compound, case, functional, remark, ¹¹⁵In quadrupolar coupling constant C_Q [MHz]
amorphous InGaZnO₄ generated with a cooling rate of 270 K/ps, "In atom (bonded to 4 O; 2.84 Å from the defect) at an O vacancy holding two H (charge +2; as one H on metal and a hydroxyl; the missing O was bonded to 2 Ga and 1 Zn; nearest metals Ga at 1.8 Å, Zn at 1.9 Å, Ga at 2.4 Å, In at 2.8 Å and Zn at 3.6 Å)", HSE06 on r²SCAN geometries, "such values missed their lab check, which had only other elements; a learned potential made the glass; includes a lasting rearrangement of the glass", 212
amorphous In-Ga-Zn oxide (In:Ga:Zn = 4:2:3), "In atom (bonded to 5 O; to 6 O without the defect; 2.38 Å from the defect) at an O vacancy (charge 0; the missing O was bonded to 4 In; nearest metals In at 2.2 Å, In at 2.2 Å, In at 2.4 Å, In at 2.4 Å and In at 3.1 Å)", LAK on r²SCAN geometries, "such values missed their lab check, which had only other elements; a learned potential made the glass", 178